DFT results

Mg$_2$CrNbO$_6$ in R3, No. 146; r2SCAN+rVV10; atomic volume 10 Å³/atom
AlBS$_3$ in C2/c, No. 15; HSEsol; atomic volume 15 Å³/atom
LaBiAl$_2$O$_6$ in Pc, No. 7; DFT-r2SCAN; atomic volume 11 Å³/atom
AgCuAl$_2$S$_4$ in I$\bar{4}$, No. 82; r2SCANh; atomic volume 20 Å³/atom
FrCrF$_4$ in P$\bar{6}$2m, No. 189; r2SCAN+U+rVV10; atomic volume 17 Å³/atom
OsBe$_2$ in Fd$\bar{3}$m, No. 227; DFT-r2SCAN; atomic volume 10 Å³/atom
CsK3Se in P63/mmc; DFT-PBE; atomic volume 71 Å³/atom
LiMg$_4$Ni$_2$Sb$_3$ in P3m1, No. 156, treated as non-magnetic; DFT-r2SCAN; atomic volume 20 Å³/atom
Mg$_3$H(BH$_4$)$_5$ in Cc, No. 9; DFT-r2SCAN; atomic volume 10 Å³/atom
CuPdSe2 in Pmna; DFT-r2SCAN; atomic volume 21 Å³/atom
Cs2BaSrCl6 in Fm-3m; DFT-r2SCAN; atomic volume 40 Å³/atom
Mo$_2$NiCuP$_4$ in P$\bar{3}$m1, No. 164; DFT-r2SCAN; atomic volume 14 Å³/atom